DFT results

| crystal | space group | system | theory | remark | result | measured |
|---|---|---|---|---|---|---|
| Ti6GaN | - | (11-20) film, about 12 Å thick (on the ordered crystal's own axes), with Zr for the outermost Ti | DFT (PBEsol) | - | density of states within about 0.2 eV of the Fermi level 1.221 states/eV per atom | - |
| ZrNiAuAl | P$\bar{3}$m1, no. 164 | (10$\bar{1}$0) facet, 11.0 Å thick film | hybrid DFT (HSE06) | - | density of states within about 0.2 eV of the Fermi level 0.441 states/eV per atom | - |
| MnFeS$_3$ | P2$_1$/m, no. 11 | - | DFT (r2SCAN) | - | density of states within about 0.2 eV of the Fermi level 0.265 states/eV per atom; spin polarisation near the Fermi level 29.26 %; largest spin moment on one atom 3.451 μB | - |
| B2 ScZn | Pm$\bar{3}$m, no. 221 | (110) facet, 11.7 Å thick film | hybrid DFT (HSE06) | - | density of states within about 0.2 eV of the Fermi level 0.630 states/eV per atom | - |
| WMoIrAg | Pmm2, no. 25 | (010) facet, 6.7 Å thick film | DFT (r2SCAN) | - | density of states within about 0.2 eV of the Fermi level 0.705 states/eV per atom | - |
| Y$_4$RuCu$_3$ | - | (110) surface slab, approximately 7 Å thick, with Ni on the outermost Cu sites | DFT (r2SCAN) | - | density of states within about 0.2 eV of the Fermi level 0.829 states/eV per atom | - |
| MnS$_2$ | P$\bar{3}$m1, no. 164 | freestanding sheet, 3 layers thick | LDA (VWN) | - | density of states within about 0.2 eV of the Fermi level 0.445 states/eV per atom; spin polarisation near the Fermi level -20.60 %; largest spin moment on one atom 2.798 μB | - |
| HfTaNb$_2$C$_4$ | R3m, no. 160 | (11$\bar{2}$0) facet, 6.3 Å thick film | DFT (r2SCAN) | - | density of states within about 0.2 eV of the Fermi level 0.391 states/eV per atom | - |
| CaRhBi$_2$ | P4/nmm, no. 129 | (101) facet, 8.2 Å thick film | DFT-LDA | - | density of states within about 0.2 eV of the Fermi level 0.358 states/eV per atom | - |
| La$_2$PAs | P4/mmm, no. 123 | - | WC | - | density of states within about 0.2 eV of the Fermi level 0.104 states/eV per atom | - |
| MgSc$_3$Au$_2$ | P4/mmm, no. 123 | - | hybrid DFT (HSE06) | - | density of states within about 0.2 eV of the Fermi level 0.561 states/eV per atom | - |
| Pd$_2$AsTe | - | (11$\bar{2}$0) surface slab, film thickness ~8 Å | DFT-LDA | - | density of states within about 0.2 eV of the Fermi level 0.474 states/eV per atom | - |
| Pd$_6$Ge$_2$S | P$\bar{6}$2m, no. 189 | (10$\bar{1}$0) facet, 17.9 Å thick film | hybrid DFT (HSE06) | - | density of states within about 0.2 eV of the Fermi level 0.329 states/eV per atom | - |
| Ti$_2$Ge | I4/mmm, no. 139 | - | DFT-LDA | - | density of states within about 0.2 eV of the Fermi level 0.972 states/eV per atom | - |
| CaMg$_4$Au$_2$ | P4$_2$/mnm, no. 136 | (001) facet, 11.1 Å thick film | v2-sregTM | doubtful | density of states within about 0.2 eV of the Fermi level 0.464 states/eV per atom | - |
| NbW$_2$Ge$_2$Si$_4$ | I4mm, no. 107 | (110) facet, 6.9 Å thick film | DFT (PBEsol) | - | density of states within about 0.2 eV of the Fermi level 0.694 states/eV per atom | - |
| RhNi$_3$ | - | (100) surface slab, approximately 8 Å in thickness, {0001}-oriented in the parent hexagonal frame, cobalt in place of the outermost nickel | DFT (r2SCAN) | - | density of states within about 0.2 eV of the Fermi level 0.964 states/eV per atom; spin polarisation near the Fermi level -70.95 %; largest spin moment on one atom 2.067 μB | - |
| Pt$_4$Ag | I4/m, no. 87 | (100) facet, 9.4 Å thick film | vdW-DF3-opt2 | - | density of states within about 0.2 eV of the Fermi level 1.512 states/eV per atom | - |
| CaAg$_4$P$_2$ | P4$_2$/mnm, no. 136 | (001) facet, 8.2 Å thick film | v2-sregTM | - | density of states within about 0.2 eV of the Fermi level 0.324 states/eV per atom | - |
| AgGa$_3$Al | P6$_3$mc, no. 186 | (10$\bar{1}$0) facet, 10.2 Å thick film | WC | doubtful | density of states within about 0.2 eV of the Fermi level 0.346 states/eV per atom | - |
| UAsTe | P4/nmm, no. 129 | - | DFT (r2SCAN) | - | density of states within about 0.2 eV of the Fermi level 0.971 states/eV per atom; spin polarisation near the Fermi level 85.49 %; largest spin moment on one atom 2.500 μB | UAsTe (I4/mmm): ordered moment 1.29 μB (for U, neutron diffraction) |
| Pt$_2$Sn$_3$ | R$\bar{3}$c, no. 167 | (10$\bar{1}$1) facet, 5.6 Å thick film | SG4 | - | density of states within about 0.2 eV of the Fermi level 0.464 states/eV per atom | - |
| CuGaAl | P4/nmm, no. 129 | (100) facet, 16.3 Å thick film | optB88-vdW | - | density of states within about 0.2 eV of the Fermi level 0.345 states/eV per atom | - |
| AgCuTeO | P4/nmm | - | OFR2 | doubtful | density of states within about 0.2 eV of the Fermi level 0.608 states/eV per atom | - |
| BaSrAu4 | Immm | (100) surface, 7.1 Å film | BEEF-vdW | - | density of states within about 0.2 eV of the Fermi level 0.315 states/eV per atom | - |
| CaY$_2$O$_2$ | I4/mmm, no. 139 | (100) facet, 7.8 Å thick film | hybrid DFT (HSE06) | doubtful | density of states within about 0.2 eV of the Fermi level 0.496 states/eV per atom | - |
| Ti2MoAl | P4/mmm | (110) surface, 9.1 Å film | HSEsol+SOC | - | density of states within about 0.2 eV of the Fermi level 0.700 states/eV per atom | - |
| Sr$_2$GaSbP | P2$_1$/m, no. 11 | (010) facet, 6.6 Å thick film | DFT (r2SCAN) | - | density of states within about 0.2 eV of the Fermi level 0.371 states/eV per atom | - |
| BaMg3La2 | P4/mmm | (110) surface, 11.3 Å film | DFT (PBEsol) | - | density of states within about 0.2 eV of the Fermi level 1.169 states/eV per atom | - |
| HfMo$_2$Ga$_2$ | - | (100) surface slab, roughly 10 angstroms thick, using the ordered phase's crystallographic axes, outermost gallium atoms replaced by indium | DFT (r2SCAN) | - | density of states within about 0.2 eV of the Fermi level 0.719 states/eV per atom | - |
| TiNb$_5$Mo$_6$ | Immm, no. 71 | (001) facet, 6.8 Å thick film | vdW-DF3-opt2 | - | density of states within about 0.2 eV of the Fermi level 1.220 states/eV per atom | - |
| C40 NbSi2 | P6222 | (0001) surface, 13.1 Å film | DFT (PBEsol) | - | density of states within about 0.2 eV of the Fermi level 0.654 states/eV per atom | - |